DFT results

compound  space group  functional  theoretical minimum direct band gap [eV]
K₂VO(SeO₄)₂  P2₁2₁2₁  r2SCAN+U+rVV10  2.41